First-principles data

Calculations on Ga4Al3PAs6 (space group R3m, No. 160) with MACE-MPA-0 (machine-learned potential) yield a heat of formation of -0.42 eV per atom.

With MACE-MPA-0 (machine-learned potential), we obtain for TiTaPtAl3 (space group Amm2, No. 38) a heat of formation of -0.52 eV per atom.

With PET-OMat-S (machine-learned potential), we obtain for In4P2AsSb (space group R3m) a heat of formation of -0.16 eV per atom.

Calculations on Pb4MgS5 (space group R-3m, No. 166) with PET-MAD-S 1.6 (machine-learned potential) yield a heat of formation of -0.87 eV per atom.

Calculations on Cu2ZnGeTe2Se2 (space group P1) with DFT-LDA (remark: doubtful: it includes the strain energy of another functional's geometry) yield a heat of formation of -0.23 eV per atom.

Calculations on Cs3AgO2 (space group Ibam) with r2SCAN meta-GGA yield a heat of formation of -0.96 eV per atom.

With PET-OMAD-S (machine-learned potential), we obtain for InGa4P4Sb (space group Cm) a heat of formation of -0.28 eV per atom.

With GGA-PBEsol, we obtain for MnPt3Ga2 (space group P-3m1, No. 164) (remark: not the ground state) a heat of formation of -0.50 eV per atom.